Simulation summary

C–H bond cleavage in adsorbed 1,3-cyclohexadiene to give cyclo[CH2CHCHCHCHCH]* and H* on Cu(111), chd: 1,3-cyclohexadiene; r2SCAN+rVV10//rev-vdW-DF2 (remark: not checked against measurements); reaction energy (each species adsorbed separately): -0.22 eV
CH3CCH2* dissociation to CH2CCH2* + H* on the HfN(100) surface exposing both Hf and N; optB88-vdW//rev-vdW-DF2 (remark: not checked against measurements); reaction energy (each species adsorbed separately): -0.22 eV
Pt(C2H5)F5* dissociation into PtF5* and C2H5* on Pt(111); RPBE//rev-vdW-DF2 (remark: this method puts whole depositions too far uphill); reaction energy (each species adsorbed separately): 0.47 eV
surface reaction CH4* → CH3* + H* over Si-terminated CoSi2(111) with a preadsorbed CH3 density of 5.4 per nm², surface cell area 1.12 nm²; optB88-vdW//rev-vdW-DF2 (remark: not checked against measurements; the surface itself rearranges; the layer rearranges into a lower form than its reference); reaction energy (each species adsorbed separately): -0.54 eV
the reaction ZrF4* + SiCl3* → ZrF3* + SiCl3F* on Si-terminated ZrSi2(021) (axes c < a < b); optB88-vdW//rev-vdW-DF2 (remark: this method puts whole depositions too far uphill); reaction energy (each species adsorbed separately): 0.84 eV
CH3C(O)CHCCCH* → CH2C(O)CHCCCH* + H* on Rh(100); rev-vdW-DF2 (remark: not checked against measurements); reaction energy (each species adsorbed separately): -0.18 eV
elementary step CH3CH2I* → C2H5* + I* on Cl-covered Ru(0001) with 5.9 preadsorbed Cl atoms per nm², surface cell area 1.02 nm²; rev-vdW-DF2 (remark: not checked against measurements); reaction energy (each species adsorbed separately): -0.90 eV
Mo(NH2)(CO)4* dissociation to Mo(CO)4* + NH2* on β-Mo2N(001) (Mo/N termination); rev-vdW-DF2 (remark: this method puts whole depositions too far uphill; a ligand is bound by another atom than usual; a bond is so stretched that an adsorbate may be little more than its pieces); reaction energy (each species adsorbed separately): 0.40 eV
*Ni(CO)4 + *O → *Ni(CO)3 + *CO2 on Ni(111); optB88-vdW//rev-vdW-DF2 (remark: this method puts whole depositions too far uphill); reaction energy (each species adsorbed separately): 0.06 eV
Ge(001)-(2×1), bare except at the reaction site, reaction Cl* + H* → HCl(g) (recombinative desorption) at facing atoms of two dimer rows (Ge-Cl and Ge-H), 2.56 nm² surface cell; rev-vdW-DF2//r2SCAN+rVV10 (remark: not checked against measurements); reaction energy (to the separated products): 1.33 eV; reaction energy (to the adsorbed products, before desorption): 1.00 eV; desorption energy of the gaseous product: 0.33 eV
reaction Al(N(CH3)2)2Cl* → Al(N(CH3)2)Cl* + N(CH3)2* on Al/Cu-terminated θ-CuAl2(101); RPBE//rev-vdW-DF2 (remark: this method puts whole depositions too far uphill); reaction energy (each species adsorbed separately): -0.05 eV
reaction (Cp)* → cyclo[CCHCHCHCH]* + H* on Ir(211) precovered with 5.5 O per nm², surface cell area 1.09 nm²; r2SCAN+rVV10//rev-vdW-DF2 (remark: not checked against measurements); reaction energy (each species adsorbed separately): 0.09 eV
fragmentation of cyclo[CH(SiI)CHCHCHCH] into Cp and SiI (all species adsorbed) on the (210) plane of HfSi (Si termination, axes ordered b < c < a); optB88-vdW//rev-vdW-DF2 (remark: not checked against measurements); reaction energy (each species adsorbed separately): -0.31 eV
α-cristobalite SiO2(101) surface with 4.9 single silanol groups/nm², reaction Ga-O-H* + Zr(NMe2)4 → Ga-O-Zr(NMe2)3* + HNMe2 (next cycle's ligand exchange; following O-H* + GaMe3 → O-GaMe2* + CH4 and then O-GaMe2* + H2O → O-GaMe(OH)* + CH4 and then O-GaMe(OH)* + H2O → O-Ga(OH)2* + CH4; the grafted Ga is bonded to one O and one OH of the surface), 1.63 nm² supercell; HSE06-D3(BJ)//r2SCAN+rVV10 (remark: not checked against measurements; other bonds change too; the starting surface has a lower form); reaction energy (from the separated reactants to the separated products): -1.38 eV; reaction energy (from the separated reactants to the adsorbed products, before desorption): -3.13 eV; desorption energy of the gaseous product: 1.74 eV
amorphous phase of Y2O3, reaction Y-O + HBr → Y-Br + H-O of one molecule with one Y-O bond, for one 2.45 Å Y–O linkage taken as typical, its attacked Y having 7 bonds to O and its outgoing O bridging 4 Y at 88°, 91° and 141° to the linkage; rev-vdW-DF2 on r2SCAN+rVV10 geometries (remark: the same calculation in r2SCAN+rVV10 missed its lab check on reaction energies; a learned potential made the glass; other bonds change too; the search is unsure in glasses with a metal; the molecule falls apart with no barrier; the attacked bond doesn't fully break); reaction energy (from the free gas and the empty glass, negative if favourable): -0.52 eV
Si0.5Ge0.5(100) 2×1 with a single F bonded to each dimer atom, etch step (*Si)SiF3 + F(g) → *Si• + SiF4(g) (F• breaking the last Si-Si back bond; once the site has reacted with 2 F2), site with one Si initially bonded to three F (1.56, 1.58, 1.59 Å) and one Si (2.34 Å), cell area 1.22 nm²; HSE06-D3(BJ)//r2SCAN+rVV10 with a CCSD(T) cluster correction (remark: not checked against measurements; its electronic state is in doubt; one random arrangement of the alloy); reaction energy (from the separated reactants to the adsorbed products, before desorption): -4.78 eV
reaction Al(CH3CH(CH2)CH3)* + H* → Al* + CH3CH(CH3)CH3* on Al/Cu-terminated η2-CuAl(001) (axes b < c < a); RPBE//rev-vdW-DF2 (remark: this method puts whole depositions too far uphill); reaction energy (each species adsorbed separately): -0.19 eV
clean MgO(100) slab, ligand transfer O* + POCl3 → O-POCl2* + Cl*, which hands Cl to a top Mg atom (originally bonded to 5 O), 1.41 nm² surface cell; r2SCAN+rVV10 (remark: not checked against measurements); reaction energy (from the separated reactants to the product): -1.74 eV
SiHCl3* dissociating to SiHCl2* and Cl* on δ-Ni2Si(100) (b < a < c), Ni-terminated and precovered with 22.9 Ni/nm², surface cell area 1.05 nm²; RPBE//rev-vdW-DF2 (remark: not checked against measurements; an adsorbed state may be short-lived; it may split as it lands); reaction energy (each species adsorbed separately): -1.92 eV
CNH2* dissociation to CNH* + H* on the RuAl(110) surface exposing both Al and Ru; r2SCAN+rVV10//rev-vdW-DF2 (remark: not checked against measurements; the slab's lower magnetic state isn't used); reaction energy (each species adsorbed separately): -0.02 eV
reaction Ni(acac)* → Ni* + acac* on Al-terminated Ni2Al3(10-11), acac: acetylacetonate; rev-vdW-DF2 (remark: this method puts whole depositions too far uphill); reaction energy (each species adsorbed separately): -0.03 eV
amorphous SnO2, reaction Sn-O + NH3 → Sn-NH2 + H-O of one molecule with one Sn-O bond, at one 2.07 Å bond picked as typical, with the attacked Sn bonded to 5 O, and the leaving O to 3 Sn at angles of 113° and 128° to the bond; PBE0-D3(BJ) on r2SCAN+rVV10 geometries (remark: the same calculation in r2SCAN+rVV10 missed its lab check on reaction energies; a learned potential made the glass; other bonds change too; the search is unsure in glasses with a metal; the attacked bond doesn't fully break; includes a lasting rearrangement of the glass); reaction energy (from the free gas and the empty glass, negative if favourable): 1.45 eV
cyclo[CH(SiI3)CHCHCHCH]* + * → cyclo[CH(SiI2)CHCHCHCH]* + I* on Mo/Si-terminated MoSi2(110) of the tetragonal polymorph; r2SCAN+rVV10//rev-vdW-DF2 (remark: not checked against measurements); reaction energy (each species adsorbed separately): -1.64 eV
hydroxylated HfO2 (monoclinic) (-111), 2.3 terminal + 2.3 bridging OH/nm^2, reaction Co(CO)3(NO) → Co(CO)2(NO)* + CO (neutral ligand's displacement), 1.31 nm² surface cell; ωB97M-V//r2SCAN+rVV10 (remark: not checked against measurements; its electronic state is in doubt); reaction energy (from the separated reactants to the separated products): -0.09 eV; reaction energy (from the separated reactants to the adsorbed products, before desorption): -0.36 eV; desorption energy of the gaseous product: 0.27 eV
amorphous phase of Y2Si2O7, reaction Si-O + NH3 → Si-NH2 + H-O of one molecule with one Si-O bond, for cleavage of an individual 1.61 Å Si–O bond chosen for a low-lying transition state, target Si bearing 4 O, departing O shared by 1 Si and 2 Y at 120° and 130° to that bond; rev-vdW-DF2 on r2SCAN+rVV10 geometries (remark: the same calculation in r2SCAN+rVV10 missed its lab check on reaction energies; a learned potential made the glass; other bonds change too; the search is unsure in glasses with a metal; the attacked bond doesn't fully break); reaction energy (from the free gas and the empty glass, negative if favourable): 0.45 eV
dissociation of adsorbed CH3CH(CH3)NCHCH3 into CH3CH(CH3)NCCH3* and H* on Al-terminated NiAl(100); RPBE//rev-vdW-DF2 (remark: not checked against measurements); reaction energy (each species adsorbed separately): -0.11 eV
the reaction HI* → H* + I* on Al/Ir-terminated IrAl(110) precovered with 4.9 I per nm², 1.02 nm² cell; r2SCAN+rVV10//rev-vdW-DF2 (remark: not checked against measurements); reaction energy (each species adsorbed separately): -0.99 eV
amorphous phase of Si4O5N2, reaction Si-N + HBr → Si-Br + H-N of one molecule with one Si-N bond, attack on the Si of an SiN4 unit at one 1.62 Å bond chosen for a low saddle point, leaving N shared by 2 Si with a bridging angle of 142°; rev-vdW-DF2 on r2SCAN+rVV10 geometries (remark: the same calculation in r2SCAN+rVV10 missed its lab check on reaction energies; a learned potential made the glass; the attacked bond doesn't fully break); reaction energy (from the free gas and the empty glass, negative if favourable): -0.68 eV
H-covered GaN(000-1) surface, reaction B(C2H5)3(g) + H* → B(C2H5)2* + C2H6(g) (exchange with a surface group; the molecule's C atom bonds to the surface group's H atom, and the rest of the molecule stays on the surface) at a surface N atom, θ_H = 0.75 ML, cell area 1.05 nm²; r2SCAN+rVV10 (remark: not checked against measurements); reaction energy (from the separated reactants to the separated products): -0.96 eV; reaction energy (from the separated reactants to the adsorbed products, before desorption): -1.28 eV; desorption energy of the gaseous product: 0.32 eV
H-covered 3C-SiC(001)-2×1, reaction NH2(g) + H* → NH3(g) (abstraction by a radical) at a surface Si atom, 1.52 nm² cell; rev-vdW-DF2//r2SCAN+rVV10 (remark: not checked against measurements); reaction energy (from the separated reactants to the separated products): -1.23 eV; reaction energy (from the separated reactants to the adsorbed products, before desorption): -1.35 eV; desorption energy of the gaseous product: 0.12 eV
elementary step SiH4* → SiH3* + H* on I-covered Mo(110) with 6.2 preadsorbed I atoms per nm², surface cell area 1.12 nm²; rev-vdW-DF2 (remark: not checked against measurements; the layer rearranges into a higher form than its reference, and a lower one may exist; it may split as it lands; an adsorbed state may be short-lived); reaction energy (each species adsorbed separately): -1.05 eV
fluorinated m-ZrO2(-111), F areal density 18.0 × 10¹⁴ cm⁻², ligand transfer F* + TiCl4 → Cl* + TiFCl3, which hands Cl to a top Zr atom (originally bonded to 5 F and 3 O; already with 1 Cl in place of as many F), 1.33 nm² surface cell; r2SCAN+rVV10 (remark: not checked against measurements; the ligand ends on another atom; the starting surface has a lower form; the surface is metastable, as it has a lower form); reaction energy (from the most strongly bound state found to the separated products): 1.19 eV